Simulation summary

- CsB₆ (Pm3̄m): r²SCAN magnetization M 0.00 μ_B/atom
- ZrOsH6 (F-43m): r²SCAN magnetization M 0.00 μ_B/atom
- PbTaS₂ (R3̄m): r²SCAN magnetization M 0.00 μ_B/atom
- Na₄SnSb₃ (Pmm2): r2SCAN+rVV10 magnetization M 0.00 μ_B/atom
- LiPd (R3̄m): r²SCAN magnetization M 0.00 μ_B/atom
- SrGa₂Br₅Cl (P2₁2₁2₁): r2SCAN+rVV10 magnetization M 0.00 μ_B/atom
- NbCoP₂ (P6̄m2): r²SCAN magnetization M 0.00 μ_B/atom
- rock-salt CsCl (Fm-3m): r2SCAN+rVV10 magnetization M 0.00 μ_B/atom
- La₃Ir₄Ga₄ (I4̄3m): r²SCAN magnetization M 0.00 μ_B/atom
- LiGaO2 (Pna21): HSE06 magnetization M 0.00 μ_B/atom
- Cs[B(OH)₃]Cl (P3): r²SCAN magnetization M 0.00 μ_B/atom
- Cs₂NbO₃F (Cm): r²SCAN magnetization M 0.00 μ_B/atom
- HfCu₂ (I4/mmm): r²SCAN magnetization M 0.00 μ_B/atom
- Ba3Ga3Si2AsO14 (P321): r²SCAN magnetization M 0.00 μ_B/atom
- yttrium triamide (Y(NH₂)₃) (P6₃/m): r2SCAN+D3 magnetization M 0.00 μ_B/atom
- Rb₂Li₁₂S₇ (P6̄): r2SCAN+rVV10 magnetization M 0.00 μ_B/atom
- CuBeSe₂ (P4̄m2): r²SCAN magnetization M 0.00 μ_B/atom
- KLiNb2O6 (P4mm): r2SCAN+rVV10 magnetization M 0.00 μ_B/atom
- CaTe₃ (Im3̄m): r2SCAN+rVV10 magnetization M 0.00 μ_B/atom
- NaAlBrCl₃ (Cm): r2SCAN+rVV10 magnetization M 0.00 μ_B/atom
- CaZnSi (I4₁md): r²SCAN magnetization M 0.00 μ_B/atom
- rock-salt titanium(IV) carbide: r²SCAN magnetization M 0.00 μ_B/atom
- silicon(II) chloride (SiCl₂) (Pnma): optB86b-vdW magnetization M 0.00 μ_B/atom
- CuHgAlS₃ (Pmm2): HSE06 magnetization M 0.00 μ_B/atom
- Pd₂SnPo (P6̄m2): PBE magnetization M 0.00 μ_B/atom
- K₃TbF₆ (R3): r²SCAN (remark: 4f moments left out) magnetization M 0.00 μ_B/atom
- Tl₂In (I4/mmm): r²SCAN magnetization M 0.00 μ_B/atom
- HgTaS₂ (P6̄m2): r²SCAN magnetization M 0.00 μ_B/atom
- Zr2TiGeO8 (I-4): r²SCAN magnetization M 0.00 μ_B/atom
- Li7Ag2As3 (Imm2): HSE06 magnetization M 0.00 μ_B/atom
- NaMgP (Pnma): r²SCAN magnetization M 0.00 μ_B/atom
- MgGe₂As₂S₂ (R3̄m): r2SCAN+rVV10 magnetization M 0.00 μ_B/atom